Computed values

r²SCAN gives rhombohedral BaCeO3 in R-3c a magnetic moment per atom of 0.00 μ_B/atom. r²SCAN predicts that AgCuIn2S4 in Pc has a magnetic moment per atom of 0.00 μ_B/atom. r²SCAN gives DyCdGa in P-62m (remark: 4f moments left out) a magnetic moment per atom of 0.00 μ_B/atom. r2SCAN+rVV10 predicts that Mg2HgSe3 in Cc has a magnetic moment per atom of 0.00 μ_B/atom. r²SCAN predicts that aluminum arsenate in Cmcm has a magnetic moment per atom of 0.00 μ_B/atom. r²SCAN gives Re4IrAl2 in I4/mmm a magnetic moment per atom of 0.00 μ_B/atom. HSE06 gives DyBiO2Cl2 in P4mm (remark: 4f moments left out) a magnetic moment per atom of 0.00 μ_B/atom. r²SCAN predicts that Ca8Pd in Fm-3m has a magnetic moment per atom of 0.00 μ_B/atom. optB86b-vdW gives AlS3O9Cl3 in P-3 a magnetic moment per atom of 0.00 μ_B/atom. r²SCAN gives calcium gallate in Cmcm a magnetic moment per atom of 0.00 μ_B/atom. r2SCAN+rVV10 predicts that BaNb2O4 in Pmmn has a magnetic moment per atom of 0.00 μ_B/atom. r²SCAN predicts that TmGaF6 in Fm-3m (remark: 4f moments left out) has a magnetic moment per atom of 0.00 μ_B/atom. r²SCAN predicts that Li2PdSi in P6_3/mmc has a magnetic moment per atom of 0.00 μ_B/atom. r²SCAN predicts that NdTiTaO6 in Pna2_1 (remark: 4f moments left out) has a magnetic moment per atom of 0.00 μ_B/atom. r2SCANh gives Cs2CdBeAu2Te4 in C222 a magnetic moment per atom of 0.00 μ_B/atom. r²SCAN predicts that indium monotelluride-I has a magnetic moment per atom of 0.00 μ_B/atom.